r2SCAN gives Sc2IrO6 in P42/mnm (at 600 K) a median phonon mean free path for heat conduction of 27 nm, a κ-weighted median phonon speed of 3.5 km s⁻¹ and a median phonon lifetime (heat-carrying modes) of 6.6 ps.
r2SCAN predicts that tetragonal InGeNbO6 in P4_2nm, #102 has a root-mean-square displacement of In along one axis at 298 K of 0.064 Å, a root-mean-square displacement of Ge along one axis at 298 K of 0.058 Å, a root-mean-square displacement of Nb along one axis at 298 K of 0.057 Å and a root-mean-square displacement of O along one axis at 298 K of 0.073 Å.
HSE06 predicts that monoclinic InAl7N8 in Cm, #8 has a high-frequency dielectric constant ε_∞ of 4.40, a real part of the refractive index of 2.10, a double refraction of 0.042, a normal-incidence reflectivity from ε_∞ of 0.125 and an electronic polarizability of 22.3 Å³ per formula unit.
PBEsol+SOC predicts that Pd5Au2In in I4/mmm has a plasma frequency of 3.8 eV, a r.m.s. band velocity at the Fermi level of 0.41 ×10⁶ m/s, an Allen–Dynes logarithmically averaged phonon energy of 11 meV, a λ-weighted rms phonon frequency √⟨ω²⟩ of 14 meV, a product λ⟨ω²⟩ of electron-phonon coupling strength and mean-square phonon energy of 25 meV² and a phonon energy ħω where cumulative λ(ω) reaches λ/2 of 12 meV.
r2SCAN predicts that rhombohedral ZnIn2SnO6 in R3, #146 (for T = 600 K) has a κ_L along a of 3.5 W/(m K), a κ_L,b of 3.5 W/(m K) and a lattice thermal conductivity along the c axis of 3.3 W/(m K).
r2SCAN gives monoclinic CaGeO3 in C2/c, #15 (for T = 300 K) a phonon frequency below which 50% of the heat is carried for a grain size of 100 nm of 89 cm-1 and a phonon frequency below which 90% of the heat is carried for a grain size of 100 nm of 275 cm-1.
r2SCAN predicts that monoclinic Ca2V2O7(O2) in C2/c, #15 has a mean on-site interatomic force constant (IFC) for Ca of 121 N/m, a mean on-site interatomic force constant (IFC) for V of 816 N/m and a mean on-site interatomic force constant (IFC) for O of 285 N/m.
HSE06+SOC gives electrons in AlH3 in R-3c a largest ratio of power factor to scattering time at room temperature of 2.5 ×10¹⁰ W/(m K² s), a largest ratio of power factor to scattering time at 600 K of 7.0 ×10¹⁰ W/(m K² s) and a largest ratio of power factor to scattering time at 900 K of 13 ×10¹⁰ W/(m K² s).